DFT results

Q: What does DFT-r2SCAN give for SrPbLa₈Si₆O₂₆ (P3)?
A: The particle elongation (Gibbs–Wulff construction) is 1.

Q: What does r2SCAN+rVV10 give for Cu2ZnSnTeSe3 (Cm)?
A: The particle elongation (Gibbs–Wulff construction) is 1.025, the Wulff shape flatness is 1.14, the proportion of the equilibrium particle surface occupied by the dominant facet type is 18 %, the area-weighted mean surface energy from the Wulff construction is 0.53 J/m2, the formation energy at a particle size of 5 nm is -0.293 eV atom⁻¹ and the ECS sphericity is 0.95.

Q: What does r2SCAN+rVV10 give for La2ZnO4 (Pnma)?
A: The particle elongation (Gibbs–Wulff construction) is 1.14, the Wulff shape flatness is 1.09, the proportion of the equilibrium particle surface occupied by the dominant facet type is 45 %, the area-weighted mean surface energy from the Wulff construction is 0.85 J/m2, the formation energy at a particle size of 5 nm is -2.966 eV atom⁻¹ and the ECS sphericity is 0.874.

Q: What does r2SCAN+rVV10 give for Mn$_{2}$Al (I4/mmm, tetragonal)?
A: The particle elongation (Gibbs–Wulff construction) is 1.06, the Wulff shape flatness is 1, the area-weighted mean surface energy from the Wulff construction is 1.84 J/m2, the formation energy at a particle size of 5 nm is -0.003 eV atom⁻¹ and the ECS sphericity is 0.93.

Task: estimate the DFT-r2SCAN result for Ti$_{5}$In$_{2}$Sb (I4/mmm, tetragonal).
Answer: particle elongation (Gibbs–Wulff construction) 1.16, Wulff shape flatness 1, area-weighted mean surface energy from the Wulff construction 1.459 J/m2, formation energy at a particle size of 5 nm -0.129 eV atom⁻¹ and ECS sphericity 0.92

Task: estimate the DFT-r2SCAN result for Ti$_{4}$Ge$_{3}$Si (P2$_{1}$/m, monoclinic).
Answer: particle elongation (Gibbs–Wulff construction) 1.15, Wulff shape flatness 1.04, proportion of the equilibrium particle surface occupied by the dominant facet type 44 %, area-weighted mean surface energy from the Wulff construction 1.40 J/m2, formation energy at a particle size of 5 nm -0.482 eV atom⁻¹ and ECS sphericity 0.90

Task: estimate the DFT-r2SCAN result for BaNd$_{2}$Mn$_{2}$O$_{7}$ (I4/mmm, tetragonal).
Answer: particle elongation (Gibbs–Wulff construction) 1, Wulff shape flatness 1.24, area-weighted mean surface energy from the Wulff construction 1.03 J/m2, formation energy at a particle size of 5 nm -2.856 eV atom⁻¹, ECS sphericity 0.90 and {001} Wulff area fraction 33.5 %

Q: What does r2SCAN+rVV10 give for Cu$_{2}$SnTe$_{2}$S (Imm2, orthorhombic)?
A: The particle elongation (Gibbs–Wulff construction) is 1.06, the Wulff shape flatness is 1.023, the proportion of the equilibrium particle surface occupied by the dominant facet type is 39 %, the area-weighted mean surface energy from the Wulff construction is 0.44 J/m2, the formation energy at a particle size of 5 nm is -0.128 eV atom⁻¹ and the ECS sphericity is 0.91.

Task: estimate the r2SCAN+rVV10 result for Sc$_{3}$In$_{2}$Te$_{6}$ (C2/m, monoclinic).
Answer: particle elongation (Gibbs–Wulff construction) 1.04, Wulff shape flatness 1.84, proportion of the equilibrium particle surface occupied by the dominant facet type 39 %, area-weighted mean surface energy from the Wulff construction 0.38 J/m2, formation energy at a particle size of 5 nm -0.958 eV atom⁻¹ and ECS sphericity 0.85

Task: estimate the r2SCAN+rVV10 result for Cu2TiSe3 (C2/m).
Answer: particle elongation (Gibbs–Wulff construction) 1.08, Wulff shape flatness 1.647, proportion of the equilibrium particle surface occupied by the dominant facet type 43 %, area-weighted mean surface energy from the Wulff construction 0.48 J/m2, formation energy at a particle size of 5 nm -0.680 eV atom⁻¹ and ECS sphericity 0.85

Task: estimate the r2SCAN+rVV10 result for La2Rh3Si5 (Ibam).
Answer: particle elongation (Gibbs–Wulff construction) 1.08, Wulff shape flatness 1.02, proportion of the equilibrium particle surface occupied by the dominant facet type 21 %, area-weighted mean surface energy from the Wulff construction 1.625 J/m2, formation energy at a particle size of 5 nm -0.786 eV atom⁻¹ and ECS sphericity 0.95

Q: What does r2SCAN+rVV10 give for Nb$_{2}$Fe$_{3}$Co (P6$_{3}$/mmc, hexagonal)?
A: The particle elongation (Gibbs–Wulff construction) is 1.02, the Wulff shape flatness is 1, the proportion of the equilibrium particle surface occupied by the dominant facet type is 30 %, the area-weighted mean surface energy from the Wulff construction is 2.97 J/m2, the formation energy at a particle size of 5 nm is 0.259 eV atom⁻¹ and the ECS sphericity is 0.98.